Calculated properties

Q: What does r²SCAN give for Al3 Ga1 S2 Se2 Te2 (P1)?
A: The reflectance at 589 nm is 20.55 %, the refractive index at 589 nm is 2.659, the extinction coefficient at 589 nm is 0.000, the refractive index at 193 nm is 2.144 and the extinction coefficient at 193 nm is 1.976.

Q: What does GGA-PBEsol give for a (100) film of As1 Cu1 Se2 (≈8-Å-thick layer with the outermost As substituted by Bi, indices in the ordered crystal's lattice basis)?
A: The mean distance to the nearest neighbour is 2.393 Å, the height between the outermost atoms is 6.220 Å and the distance from a replaced site to the nearest atom of the rest of the film is 2.627 Å.

Task: estimate the r²SCAN result for substitutional Ge on the Al site (site 1 of 2) in Al2 Ni1 Rh1 (P4/mmm) (1 out of 12).
Answer: density of states within about 0.4 eV of the Fermi level 0.477 states/eV per atom

Task: estimate the HSE result for the (010) surface of Cs1 S3 (P-1) (thickness t = 9.1 Å).
Answer: ionization potential 4.75 eV

Task: estimate the HSEsol result for the (10-10) surface of Fe1 Hf2 V3 (P63/mmc) (thickness t = 4.4 Å) (remark: doubtful: it includes the strain energy of another functional's geometry).
Answer: surface energy 2.54 J/m²

Task: estimate the PBEsol+D3(BJ) result for Ge1 Sb1 Se1 (C2/m).
Answer: theoretical band gap 0.00 eV

Q: What does r2SCAN+D3(BJ)-ATM give for the (100) surface of Ag1 Pd2 Ti2 (P4/mbm) (thickness t = 3.7 Å)?
A: The surface energy is 1.93 J/m².

Q: What does r²SCAN give for substitutional Rh on the P site in chalcopyrite-type CuPN2 (6.25% Rh doping)?
A: The theoretical widest gap near the Fermi level is 1.311 eV and the theoretical gap between filled and empty levels is 0.585 eV.

Q: What does HSE give for the (10-11) surface of Ag2 Ba1 Ga2 Mg2 (R-3m) (thickness t = 11.6 Å)?
A: The theoretical band gap is 0.00 eV.

Task: estimate the GGA-PBEsol result for the (110) surface of MnRuCoSn (F-43m) (8.6 Å film).
Answer: work function 4.56 eV

Q: What does r2SCAN+SOC give for a neutral vacancy on the Au sublattice (site 1 of 4) in Au9 Pd1 Pt2 (P4/mmm) (24-site supercell)?
A: The density of states within about 0.4 eV of the Fermi level is 0.457 states/eV per atom.

Q: What does HSE give for a (100) film of Ag3 Sn1 (~9 Å thick ({11-20} of the parent hexagonal lattice))?
A: The theoretical band gap is 0.00 eV.

Task: estimate the r²SCAN result for a neutral vacancy on the O sublattice (site 1 of 4) in Ge2 O7 Sn1 Zn1 (C2) (relative to the pure elements, supercell of 33 atoms).
Answer: defect formation energy 3.28 eV

Q: What does r²SCAN give for a (101) film of Ru5 Si4 Ta1 (≈9-Å-thick layer with the outermost Ru substituted by Mo, indices in the ordered crystal's lattice basis)?
A: The density of states within about 0.2 eV of the Fermi level is 0.460 states/eV per atom.

Task: estimate the GGA-PBEsol result for Au1 Mg2 Sr1 (Cmcm).
Answer: elastic Debye temperature 218.8 K

Q: What does r2SCAN+rVV10 give for the (010) surface of SrAgCrTe3 (P21/m) (8.4 Å film)?
A: The largest spin moment on one atom is 3.427 μB.